First-principles data

We ran PBEsol on Ca2RuTaO6 (space group #123) and found that its atomic volume is 12 Å³/atom.
We ran PBEsol on BaTeSe (space group Fmmm) (-1% biaxial strain in the (010) plane) and found that its atomic volume is 34 Å³/atom.
When a sheet of MnPTe3 is calculated with LDA, the D(E) averaged from about 0.2 eV below to about 0.2 eV above EF is 0.880 states/eV per atom, the spin polarization ratio near the Fermi energy is -53.74 % and the largest atomic spin magnetic moment is 1.588 μ_B.
When Ge2N2O (space group Cmc21) is calculated with PBE+D3, the CBM effective mass is 0.32 m_e.